Computed values

1. zinc-blende GaP (space group F-43m), Mg on Ga's site next to a vacancy of P, charge -1, spin 1/2, about Cs symmetry, nucleus: P with 4 Ga at 2.35 to 2.38 Å, 5.85 Å from the atom with the most spin, mean of 2 alike: hybrid DFT (HSE06) (remark: the isotropic part lacks core polarization) weakest principal phosphorus-31 hyperfine coupling 87.3 MHz, ³¹P A-tensor principal component of second-largest magnitude 89.4 MHz, ³¹P A-tensor principal component of greatest magnitude 120 MHz
2. diamond-cubic Ge (space group Fd-3m), P on Ge's site next to a vacancy of Ge, at the measured lattice, charge -2, spin 1/2, about Cs symmetry, nucleus: P with 3 Ge at 2.38 Å, part of the defect, 3.62 Å from the atom with the most spin: hybrid DFT (HSE06) (remark: probably depends on the cell's size; sensitive to the k-mesh; the isotropic part lacks core polarization) weakest principal phosphorus-31 hyperfine coupling -6.42 MHz, ³¹P A-tensor principal component of second-largest magnitude -7.95 MHz, ³¹P A-tensor principal component of greatest magnitude -8.53 MHz
3. 4H-silicon carbide, phosphorus–phosphorus complex (PSi–PC), 4H polytype, charge +1, spin 1/2, on the hexagonal site of C and the quasi-cubic site of Si, about Cs symmetry, nucleus: P with 3 C at 1.79 to 1.80 Å and 1 P at 2.20 Å, part of the defect and with the most spin: hybrid DFT (HSE06) (remark: this charge is never the stable one; the isotropic part lacks core polarization) weakest principal phosphorus-31 hyperfine coupling 25.6 MHz, ³¹P A-tensor principal component of second-largest magnitude 25.7 MHz, ³¹P A-tensor principal component of greatest magnitude 295 MHz
4. zinc-blende InP (space group F-43m), C on P's site next to P on In's site, charge 0, spin 1/2, about Cs symmetry, nucleus: P with 1 C at 1.79 Å and 2 P at 2.37 to 2.38 Å, part of the defect, 2.6 Å from the atom with the most spin: hybrid DFT (HSE06) (remark: the isotropic part lacks core polarization) weakest principal phosphorus-31 hyperfine coupling 2256 MHz, ³¹P A-tensor principal component of second-largest magnitude 2270 MHz, ³¹P A-tensor principal component of greatest magnitude 2389 MHz